DFT results

| compound | system | method | remark | reaction energy (from the separated reactants to the separated products) [eV] |
|---|---|---|---|---|
| amorphous MoO3 with 4.1 OH/nm² (model of the native oxide on Mo) | reaction O-H* + Hf(MeCp)2Me(OMe) → O-Hf(MeCp)2Me* + MeOH (Hf(MeCp)2Me(OMe) = methoxo(methyl)bis(methylcyclopentadienyl)hafnium), 1.46 nm² supercell | optB88-vdW//r2SCAN+rVV10 | not checked against measurements; one patch of a glass that a learned potential made | -1.21 |